{"compound": "HfPt₅Al", "space_group": "#123", "system": "Pd at the Pt position (Pd_Pt) (11-fold site), 1 in 20", "method": "DFT-LDA", "average DOS within approximately ±0.4 eV of the Fermi level [states/eV per atom]": 0.366}
{"compound": "L12 ScIr₃", "space_group": "#221", "system": "Hf at the Sc position (Hf_Sc), 1 in 8", "method": "DFT (PBEsol)", "average DOS within approximately ±0.4 eV of the Fermi level [states/eV per atom]": 0.904}
{"compound": "Zr₂CoNiPd₂Ge₃", "space_group": "#38", "method": "MGGAC", "average DOS within approximately ±0.4 eV of the Fermi level [states/eV per atom]": 0.586}
{"compound": "Hf₂Fe₃Al", "space_group": "#194", "method": "v2-sregTM", "average DOS within approximately ±0.4 eV of the Fermi level [states/eV per atom]": 0.589, "spin polarization near the Fermi level [%]": 7.37, "maximum local spin moment [μ_B]": 1.554}
{"compound": "MoReS3Se", "space_group": "Cm", "system": "neutral S-on-Re antisite (next to 6 S), 24-atom cell", "method": "r2SCAN+D3(BJ)", "average DOS within approximately ±0.4 eV of the Fermi level [states/eV per atom]": 0.314}
{"compound": "Sr₇In₃O₂", "space_group": "#10", "system": "Fe at the In position (Fe_In) (next to 2 In and 10 Sr), 1 in 6", "method": "hybrid DFT (HSE06)", "average DOS within approximately ±0.4 eV of the Fermi level [states/eV per atom]": 0.339, "spin polarization near the Fermi level [%]": 1.79, "total magnetization of the cell [μ_B]": 3.872, "maximum local spin moment [μ_B]": 3.738}
{"compound": "TiAl3N4", "space_group": "I4/mmm", "system": "neutral Al-on-Ti antisite, 40-atom cell", "method": "HISS", "average DOS within approximately ±0.4 eV of the Fermi level [states/eV per atom]": 0.154}
{"compound": "Cu₃Nb₂O₈", "space_group": "#2", "method": "DFT (PBEsol)", "remark": "not the ground state; doubtful: two programs disagree under PBEsol", "average DOS within approximately ±0.4 eV of the Fermi level [states/eV per atom]": 0.295}
{"compound": "Zr₂VS₄Te₂", "space_group": "#8", "system": "neutral Li in an interstitial position (Liᵢ), 27-atom cell", "method": "rVV10", "average DOS within approximately ±0.4 eV of the Fermi level [states/eV per atom]": 0.436, "spin polarization near the Fermi level [%]": 62.56, "total magnetization of the cell [μ_B]": 4.617, "maximum local spin moment [μ_B]": 1.424}
{"compound": "CrRh₂Pt", "space_group": "#123", "system": "Co at the Rh position (Co_Rh), 1 in 16", "method": "DFT (PBEsol)", "remark": "doubtful", "average DOS within approximately ±0.4 eV of the Fermi level [states/eV per atom]": 1.030, "spin polarization near the Fermi level [%]": 42.54, "total magnetization of the cell [μ_B]": 12.07, "maximum local spin moment [μ_B]": 2.106}
{"compound": "Au3Cu5", "space_group": "Cmmm", "system": "Zn substituting for Cu (site 1 of 3), 1 in 20", "method": "DFT (PBEsol)", "average DOS within approximately ±0.4 eV of the Fermi level [states/eV per atom]": 0.281}
{"compound": "Pd₆InSn₇", "space_group": "#8", "method": "DFT (PBEsol)", "average DOS within approximately ±0.4 eV of the Fermi level [states/eV per atom]": 0.365, "excess enthalpy over a mechanical mixture of C2/m Pd₃In₄ and C2/m Pd₃Sn₄ [meV/atom]": -9.848}
{"compound": "La₄PdPSeS", "space_group": "#10", "method": "rev-vdW-DF2", "average DOS within approximately ±0.4 eV of the Fermi level [states/eV per atom]": 0.638}
{"compound": "Ta3TiVC5", "space_group": "I4mm", "system": "neutral C vacancy (next to 5 Ta and 1 Ti), 50-atom cell", "method": "DFT (PBEsol)", "average DOS within approximately ±0.4 eV of the Fermi level [states/eV per atom]": 0.396}
{"compound": "Pd4Pt5", "space_group": "I4/mmm", "method": "DFT (r2SCAN)", "average DOS within approximately ±0.4 eV of the Fermi level [states/eV per atom]": 1.573, "GH [GPa]": 56.80, "Young's modulus E in the Hill approximation [GPa]": 157.6, "stiffness matrix element C11 [GPa]": 316.8, "stiffness matrix element C12 [GPa]": 177.2, "stiffness matrix element C13 [GPa]": 207.4}
{"compound": "CoAl₃", "space_group": "#63", "system": "neutral Al vacancy (V_Al) (13-fold site), 24-atom cell", "method": "DFT (r2SCAN)", "remark": "doubtful: a missing or small moment may come from starting with too little spin, or none", "average DOS within approximately ±0.4 eV of the Fermi level [states/eV per atom]": 0.377}
{"compound": "Heusler ZrPd₂Sn", "method": "mBEEF", "average DOS within approximately ±0.4 eV of the Fermi level [states/eV per atom]": 0.433}
{"compound": "AgCu₆", "space_group": "#148", "method": "DFT (r2SCAN)", "average DOS within approximately ±0.4 eV of the Fermi level [states/eV per atom]": 0.286}
{"compound": "Ti₂Co₃Ge", "space_group": "#194", "system": "Al at the Ge position (Al_Ge), 1 in 6", "method": "DFT (r2SCAN)", "average DOS within approximately ±0.4 eV of the Fermi level [states/eV per atom]": 1.048}
{"compound": "TiSe", "space_group": "P-6m2", "system": "S substituting for Se, 1 in 18", "method": "DFT (r2SCAN)", "average DOS within approximately ±0.4 eV of the Fermi level [states/eV per atom]": 0.321}
{"compound": "MoAl₅", "space_group": "#182", "system": "W at the Mo position (W_Mo), 1 in 6", "method": "DFT (r2SCAN)", "average DOS within approximately ±0.4 eV of the Fermi level [states/eV per atom]": 0.182}
{"compound": "Y2Pd4ZnSi3", "space_group": "P-4m2", "method": "optPBE-vdW", "average DOS within approximately ±0.4 eV of the Fermi level [states/eV per atom]": 0.531}
{"compound": "UFe2Si2", "space_group": "I4/mmm", "system": "Mn substituting for Fe, 1 in 10", "method": "DFT (PBEsol)", "average DOS within approximately ±0.4 eV of the Fermi level [states/eV per atom]": 1.274, "spin polarization near the Fermi level [%]": 23.78, "total magnetization of the cell [μ_B]": 2.916, "maximum local spin moment [μ_B]": 0.845}
{"compound": "Ca₂CuO₃ (dicalcium cuprate)", "space_group": "#71", "system": "S at the O position (S_O) (next to 2 Cu), 1 in 15", "method": "MS1", "average DOS within approximately ±0.4 eV of the Fermi level [states/eV per atom]": 0.128}
{"compound": "Zr₃NiCu₂Al₃", "space_group": "#157", "method": "hybrid DFT (HSE06)", "average DOS within approximately ±0.4 eV of the Fermi level [states/eV per atom]": 0.382}
{"compound": "Ti₅Se₄", "space_group": "#87", "system": "Ni at the Ti position (Ni_Ti) (12-fold site), 1 in 15", "method": "OFR2", "average DOS within approximately ±0.4 eV of the Fermi level [states/eV per atom]": 0.775}
{"compound": "Zr₅Sb₃P", "space_group": "#193", "system": "neutral Sb vacancy (V_Sb), 36-atom cell", "method": "r2SCAN+SOC", "average DOS within approximately ±0.4 eV of the Fermi level [states/eV per atom]": 0.537}
{"compound": "Y₃ZnGa₃Ge₂", "space_group": "#157", "system": "neutral O in an interstitial position (Oᵢ), 27-atom cell", "method": "DFT (PBEsol)", "average DOS within approximately ±0.4 eV of the Fermi level [states/eV per atom]": 0.370}
{"compound": "SrAg₇Zn₅", "space_group": "#5", "system": "Cd at the Zn position (Cd_Zn) (next to 6 Ag and 4 Zn), 1 in 10", "method": "DFT (PBEsol)", "average DOS within approximately ±0.4 eV of the Fermi level [states/eV per atom]": 0.343}
{"compound": "InSnSb", "space_group": "P3m1", "method": "OFR2", "remark": "doubtful", "average DOS within approximately ±0.4 eV of the Fermi level [states/eV per atom]": 0.478}
{"compound": "La₈CuSn₂", "space_group": "#2", "system": "In at the Sn position (In_Sn), 1 in 6", "method": "hybrid DFT (HSE06)", "average DOS within approximately ±0.4 eV of the Fermi level [states/eV per atom]": 0.818}
{"compound": "Ta₈ScV₁₅", "space_group": "#166", "method": "HSEsol", "average DOS within approximately ±0.4 eV of the Fermi level [states/eV per atom]": 0.988}